DFT results

[BEEF-vdW] monoclinic Al2Ga6N5P3 (Cm, no. 8), tin-for-phosphorus substitution (Sn_{P}) (site 3 of 3), 1 in every 6 substituted: density of states within about 0.4 eV of the Fermi level = 0.080 states/eV per atom
[r²SCAN+SOC] tetragonal Ga3Nb5(101) (I4/mcm, no. 140), thickness t = 9.0 Å (remark: doubtful: it includes the strain energy of another functional's geometry): surface energy = 2.24 J/m²
[DFT (r2SCAN)] cubic AgPd2Sb(110) (Fm-3m, no. 225), thickness t = 11.4 Å: work function = 4.62 eV
[DFT (r2SCAN)] Cu2Au7 (P-31m): density = 16.93 g/cm³, mean distance to the nearest neighbour = 2.750 Å, lattice constant a = 4.988 Å, lattice constant c = 6.857 Å, mean distance from Cu to its 12 nearest neighbours = 2.813 Å
[optB88-vdW] trigonal PtZr6Sb2 (P31m, no. 157), bismuth-for-antimony substitution (Bi_{Sb}), 1 in every 12 substituted (remark: doubtful: it includes the strain energy of another functional's geometry): substitution energy = 0.99 eV
[MGGAC] TaRh2 (Cmcm), (001) surface, 9.7 Å film: work function = 4.71 eV
[DFT (LDA)] Ge3SSeTe (Cm): computed band gap = 0.30 eV
[HSEsol] hexagonal GaPdSc(11-20) (P-6m2, no. 187), thickness t = 8.7 Å: work function = 4.37 eV
[HSE06+D3(BJ)] 1T-vanadium disulfide, fluorine-for-sulfur substitution (F_{S}), 25% F doping: net spin moment of the cell = 3 μB, largest spin moment on one atom = 1.813 μB
[hybrid DFT (HSE06)] tetragonal rubidium tetrachloromanganate(II) (I4/mmm, no. 139), iodine-for-chlorine substitution (I_{Cl}) (next to 1 Mn), 1 in every 16 substituted: computed widest gap near the Fermi level = 4.920 eV, computed gap between filled and empty levels = 4.920 eV, net spin moment of the cell = 0.000 μB, largest spin moment on one atom = 4.595 μB
[DFT-PBEsol] tetragonal In9Mg2Sr (P4/mmm, no. 123): density of states within about 0.4 eV of the Fermi level = 0.454 states/eV per atom
[rVV10] 6R-tantalum disulfide (R3m, no. 160), vanadium-for-tantalum substitution (site 2 of 2), 1 in every 8 substituted: density of states within about 0.4 eV of the Fermi level = 0.467 states/eV per atom, spin polarisation near the Fermi level = -5.97 %, net spin moment of the cell = 1.883 μB, largest spin moment on one atom = 1.195 μB
[hybrid DFT (HSE06)] orthorhombic copper germanide(001), thickness t = 13.5 Å: computed band gap = 0.00 eV
[hybrid DFT (HSE06)] Zr2PtSi2 (P4/mbm), Ir substituting for Pt, 1 in 6: substitution energy = -0.16 eV
[DFT (r2SCAN)] tetragonal Cr2WV (P4/mmm, no. 123), neutral vanadium on the tungsten site, supercell of 32 atoms: density of states within about 0.4 eV of the Fermi level = 0.635 states/eV per atom
[rSCAN] tetragonal CrW4Ta3 (P4/mmm, no. 123): density of states within about 0.4 eV of the Fermi level = 0.552 states/eV per atom